Computed values

Crystal  System  Method  Remark  Result
rupture of the Si–N linkage upon HF₂⁻ attack on SiF₃–NHSiH₃ (a molecular model of silicon nitride) in aqueous media  no further explicit waters, etchant at 1 mol/L, associative path  LC-ωPBE-D3(BJ)/SMD//B3LYP-D4  this method missed its lab check; with so few waters the separated reactants lie too high, so the etchant seems too reactive  Gibbs energy of the reactant complex relative to the separated reactants (25 °C) 14.5 kJ/mol; Gibbs energy of the first transition state relative to the separated reactants (Si-F forms, 25 °C) 20.0 kJ/mol; Gibbs energy of the first intermediate relative to the separated reactants (adduct, 25 °C) -25.9 kJ/mol; Gibbs energy of the second transition state relative to the separated reactants (Si-F forms and H transfer, 25 °C) 9.7 kJ/mol; Gibbs energy of the second intermediate relative to the separated reactants (adduct, 25 °C) -94.9 kJ/mol; Gibbs energy of the product complex relative to the separated reactants (25 °C) -66.0 kJ/mol
the reaction HCOOH* → COOH* + H* on Mo(110) precovered with 10.7 O per nm²  1.12 nm² cell  harmonic transition-state theory on RPBE//rev-vdW-DF2  the layer has a lower arrangement that the search missed; the barrier may be far too high, as the path may not begin at the reactant's lowest pose; counts from the reactant's rearranged layer; the top may be too high, as its layer is in a higher form than the reactant's; any barrier to entering the layer is left out  log10 of the reaction probability per collision from the gas (300 °C, if the layer doesn't block it) -10.0